Calculated properties

Within HSE06, CrSeBr (chromium selenide bromide) (C2/m, No. 12) (same cell size and shape as CrTeBr) (remark: doubtful) is found to have a hole conductivity effective mass (directional harmonic mean) of 1.605 mₑ.
B2Al4As5P (P3m1) was studied in r2SCAN, where its hole conductivity effective mass (directional harmonic mean) equals 0.279 mₑ, its VRH shear modulus G equals 54.10 GPa, its Hill Young's modulus E$_{H}$ equals 134.7 GPa, its c$_{11}$ equals 157.9 GPa and its c$_{12}$ equals 48.86 GPa.
AgHgSI (Pmma, No. 51) ((001) plane strained biaxially by +1.6%) was studied in LMBJ (remark: doubtful), where its hole conductivity effective mass (directional harmonic mean) equals 1.507 mₑ.
Within rVV10, Al$_{2}$Te$_{2}$ClBr (Cm, No. 8) is found to have a hole conductivity effective mass (directional harmonic mean) of 0.519 mₑ, a VRH shear modulus G of 7.61 GPa, a Hill Young's modulus E$_{H}$ of 19.55 GPa and a Poisson's ratio (Hill) of 0.285.
Within rev-vdW-DF2, Mo$_{4}$S$_{6}$TeSe (Pm, No. 6) is found to have a hole conductivity effective mass (directional harmonic mean) of 0.931 mₑ.
Within r2SCAN, Ba2Bi2O5 (P21/c) (+0.75% uniaxial strain along [010]) is found to have a hole conductivity effective mass (directional harmonic mean) of 1.474 mₑ, an E(ε) − E(0) of 0.218 meV/atom and a stress along the uniaxial loading direction (positive for tension) of 0.556 GPa.
ScGe3S6H3 (R3m) was studied in TPSS (remark: doubtful), where its hole conductivity effective mass (directional harmonic mean) equals 1.858 mₑ.
Sr$_{2}$TeCl$_{2}$ (P-3m1, No. 164) (same cell size and shape as Ca$_{2}$TeCl$_{2}$) was studied in HSE06+D3(BJ) (remark: doubtful), where its hole conductivity effective mass (directional harmonic mean) equals 0.657 mₑ.
Li$_{2}$GeTe$_{3}$ (Cm, No. 8) (ordered, space group Cm) was studied in WC, where its hole conductivity effective mass (directional harmonic mean) equals 0.724 mₑ.
Within PBEsol, AgHF$_{2}$ (silver bifluoride) (P6$_{3}$/mmc, No. 194) (remark: doubtful) is found to have a hole conductivity effective mass (directional harmonic mean) of 5.109 mₑ.
Within WC, Pb$_{3}$SSe$_{2}$ (P-3m1, No. 164) (remark: doubtful: the gap is so narrow that the bands may be inverted) is found to have a hole conductivity effective mass (directional harmonic mean) of 0.113 mₑ.
SnGe$_{3}$Si$_{6}$ (I-4m2, No. 119) was studied in r2SCAN, where its hole conductivity effective mass (directional harmonic mean) equals 0.167 mₑ.
Within r2SCAN, Ag4SiGeS6 (Cm) (at 8 GPa) is found to have a hole conductivity effective mass (directional harmonic mean) of 0.905 mₑ.
Within GAM, Ge$_{5}$SSe$_{3}$Te (R3m, No. 160) (remark: doubtful) is found to have a hole conductivity effective mass (directional harmonic mean) of 0.097 mₑ.
A sheet of ZrS2 was studied in MS2, where its hole conductivity effective mass (directional harmonic mean) equals 0.291 mₑ.
Within optPBE-vdW, CoRhH6 (R-3) is found to have a hole conductivity effective mass (directional harmonic mean) of 1.189 mₑ.